Within ωB97M-V//r2SCAN+rVV10, Ta(NMe2)5 adsorbed on hydroxylated α-Al2O3(0001), with 15.3 bridging OH per nm² (coverage 0.73 per nm², intact) (remark: not checked against measurements) is found to have an adsorption energy (negative if bound) of -0.99 eV.

Within ωB97M-V//r2SCAN+rVV10, SiH2(NEt2)2 adsorbed on bare Si(100), with buckled dimers (p(2×2)) (coverage 0.42 per nm², intact) (remark: the same calculation in r2SCAN+rVV10 missed its lab check; partly dissociated, with a bond stretched by over 18%; at best metastable, as a reacted form is lower in r2SCAN+rVV10) is found to have an adsorption energy (negative if bound) of -2.87 eV.

tBuOH adsorbed on amorphous SiO2 with 4.1 OH per nm² (coverage 0.69 per nm², intact) was studied in r2SCAN+rVV10 (remark: this method missed its lab check; one small patch, and a learned potential made the glass; the surface is metastable, as it has a lower form), where its adsorption energy (negative if bound) equals -1.16 eV.

Within HSE06-D3//r2SCAN+rVV10, CF₄ precursor or reactant on a fluorinated monoclinic ZrO₂(1̄11) surface with 18.0 fluorine atoms per nm² (coverage 0.75 per nm², intact) (remark: not checked against measurements; the surface is metastable, as it has a lower form) is found to have an adsorption energy (negative if bound) of -0.20 eV.

atomic O adsorbed on fluorinated bixbyite In2O3(111), with 3.4 bridging F per nm² (coverage 0.56 per nm²) was studied in rev-vdW-DF2//r2SCAN+rVV10 (remark: not checked against measurements; a bond of the surface opens), where its adsorption energy (negative if bound) equals -2.30 eV and its ΔE_ads relative to ½ O₂(g) equals 0.79 eV.

AlMe3 adsorbed on fluorinated anatase TiO2(001), with 4.7 terminal F per nm² (coverage 0.78 per nm², intact) was studied in ωB97M-V//r2SCAN+rVV10 (remark: not checked against measurements; the real surface's reconstruction is left out; counts from the monomer, though the vapour can be largely dimers; at best metastable, as a reacted form is lower in r2SCAN+rVV10), where its adsorption energy (negative if bound) equals -1.41 eV.

Ru(EtCp)2 adsorbed on β-Si3N4(0001) with 6.0 NH2 and 6.0 NH per nm² (coverage 0.67 per nm², intact) was studied in ωB97M-V//r2SCAN+rVV10 (remark: not checked against measurements), where its adsorption energy (negative if bound) equals -0.85 eV.

SiH₂ adsorbate on the clean (0001) surface of ruthenium (coverage 0.99 per nm², intact) was studied in RPBE (remark: the same calculation in r2SCAN+rVV10 missed its lab check; partly dissociated, with a bond stretched by over 18%; at best metastable, as a reacted form is lower in r2SCAN+rVV10), where its adsorption energy (negative if bound) equals -4.04 eV.

Within vdW-DF2, acetic acid adsorbed on bare Co(0001) (coverage 1.19 per nm², intact) (remark: the same calculation in r2SCAN+rVV10 missed its lab check) is found to have an adsorption energy (negative if bound) of -0.48 eV.

Within RPA@PBEsol//r2SCAN+rVV10, NH₃ adsorbed on the Mo(110)(2×1)-O surface with O in threefold hollows at 1/2 ML (coverage 0.89 per nm², intact) (remark: not checked against measurements) is found to have an adsorption energy (negative if bound) of -1.07 eV.

MeSO3H adsorbed on bare monoclinic WO3(001) (coverage 0.92 per nm², intact) was studied in rev-vdW-DF2//r2SCAN+rVV10 (remark: not checked against measurements), where its adsorption energy (negative if bound) equals -1.23 eV.

Within r2SCAN+rVV10, CoCp(CO)2 adsorbed on TiN(111), with a full layer of O in the places of the next N, and H on one O in three (coverage 1.08 per nm², intact) (remark: not checked against measurements; an idealized termination) is found to have an adsorption energy (negative if bound) of -0.98 eV.